formula; symmetry; system; method; remark; result
MnCuZn6; P4/mmm; -; r²SCAN; -; "density of states within about 0.4 eV of the Fermi level 0.287 states/eV per atom; spin polarisation near the Fermi level -31.91 %; largest spin moment on one atom 3.694 μB"
YPt₄Ga₂Al; R3̄m, rhombohedral; -; GGA-PBEsol; -; density of states within about 0.4 eV of the Fermi level 0.290 states/eV per atom
NbCo4Ag; F-43m; -; HSE; doubtful: the run may have ended in a false, metastable or unconverged electronic or spin state; "density of states within about 0.4 eV of the Fermi level 0.565 states/eV per atom; spin polarisation near the Fermi level -46.21 %"
HfCrCo; Amm2, orthorhombic; -; TM; -; density of states within about 0.4 eV of the Fermi level 1.099 states/eV per atom
LaFeAl₄; Pmma, orthorhombic; -; AM05; -; density of states within about 0.4 eV of the Fermi level 0.594 states/eV per atom
beta-tungsten monoboride; -; carbon-on-boron substitution (C_B), 1 out of 14; GGA-PBEsol; -; density of states within about 0.4 eV of the Fermi level 0.395 states/eV per atom
Zr3Pt4Si4; Immm; -; LAK; -; density of states within about 0.4 eV of the Fermi level 0.288 states/eV per atom
Ir₂Cu₃Al₃; P3m1, trigonal; neutral aluminum-site vacancy (V_Al) (9-fold site), 32 atoms/cell; GGA-PBEsol; -; density of states within about 0.4 eV of the Fermi level 0.363 states/eV per atom
Y3ZrRh4; P4/mmm; neutral Zr vacancy, 32-atom cell; r²SCAN; -; density of states within about 0.4 eV of the Fermi level 0.478 states/eV per atom
Hf₄ZrSe₈Te₂; P3m1, trigonal; neutral hafnium-site vacancy (V_Hf) (site 2 of 4), 45 atoms/cell; HSE06+D3(BJ); -; density of states within about 0.4 eV of the Fermi level 0.091 states/eV per atom
chromium diboride; P6₃/mmc, hexagonal; neutral chromium-site vacancy (V_Cr), 48 atoms/cell; GGA-PBEsol; -; density of states within about 0.4 eV of the Fermi level 0.353 states/eV per atom
Au₄In₃Sb; Pmm2, orthorhombic; -; r²SCAN; -; density of states within about 0.4 eV of the Fermi level 0.333 states/eV per atom
HfPt₄Se₁₀; P3̄m1, trigonal; -; rev-vdW-DF2; -; density of states within about 0.4 eV of the Fermi level 0.209 states/eV per atom
Sc₂Al; P6₃/mmc, hexagonal; -; GGA-PBEsol; -; density of states within about 0.4 eV of the Fermi level 1.119 states/eV per atom
Zr₂VFe₃; R3̄m, rhombohedral; molybdenum-on-zirconium substitution (Mo_Zr), 1 out of 8; r2SCAN+rVV10; doubtful; "density of states within about 0.4 eV of the Fermi level 0.763 states/eV per atom; spin polarisation near the Fermi level 16.83 %; net spin moment of the cell 17.66 μB; largest spin moment on one atom 2.435 μB"
Ti₄Cr₃N₇; I4mm, tetragonal; -; GGA-PBEsol; not the ground state; "density of states within about 0.4 eV of the Fermi level 0.529 states/eV per atom; spin polarisation near the Fermi level 22.46 %; largest spin moment on one atom 2.114 μB"